* trigonal GaHgITe (#156), sheet, layer count 1: r2SCAN+rVV10 (remark: doubtful) electron affinity 3.73 eV
* monoclinic Ag₂Cu₂Ir₂Ni (#8): MS-PBEl (remark: doubtful: it includes the strain energy of another functional's geometry) energy of mixing from NiAg2Cu4 and NiAg2Ir4 in the Cm structure 94.73 meV/atom
* CsCaI3 (R-3c): HSE06 hybrid DFT computed widest gap near the Fermi level 4.893 eV, computed gap between filled and empty levels 4.893 eV
* (010) monoclinic CFe₂Sn₂Y₂ surface (#12), film thickness 6.1 Å: PBEsol+DMFT largest lasting moment of a d shell in the paramagnet 1.251 μB, largest instantaneous moment of a d shell 2.015 μB, mass enhancement of the quasiparticles 2.356